[HSE06 ΔSCF] Al2O3/Al0.25Ga0.75N(0001) stack, Al atom (bonded to 3 O at 1.69 to 1.72 Å; 2.1 Å from the defect's centre; 4.6 Å into the amorphous Al2O3 from the interface at the Ga face (0001) of Al0.25Ga0.75N) at an O vacancy (charge +2; 4.8 Å into the amorphous Al2O3 from the interface at the Ga face (0001) of Al0.25Ga0.75N) in a stack (remark: atoms' shifts narrowly missed their lab check; one small model of the interface; the glass has partly ordered; includes a wider rearrangement of the stack; the frozen core made Al's shifts 12% off in test molecules): Al 2p chemical shift relative to the same atom in the absence of the defect = 1.89 eV
[r2SCAN ΔSCF] rhombohedral perovskite lanthanum aluminum oxide, interstitial hydrogen atom (H_i), charge +1, atom: Al with 6 O at 1.81 to 2.07 Å, 2.0 Å from the defect (remark: such values missed their lab check, which had only other elements): Al 2p core-level binding energy shift from the defect-free crystal = 0.36 eV, initial-state contribution to the Al 2p core-level shift relative to the perfect crystal = 0.36 eV, screening contribution to the Al 2p binding-energy shift with respect to the pristine crystal = 0.00 eV
[PBEsol ΔSCF on r2SCAN geometries] alpha-Al2O3 in R-3c, interstitial O, charge -2, atom: Al with 7 O at 1.82 to 2.36 Å, 1.9 Å from the defect (remark: such values missed their lab check, which had only other elements): Al 2p core-level binding energy shift from the defect-free crystal = -0.59 eV
[HSE06 ΔSCF on r2SCAN geometries] zinc-blende AlAs in F-43m, As on Al's site, charge +2, atom: Al with 4 As at 2.44 to 2.52 Å, 4.1 Å from the defect (remark: such values missed their lab check, which had only other elements): Al 2p core-level binding energy shift from the defect-free crystal = 0.66 eV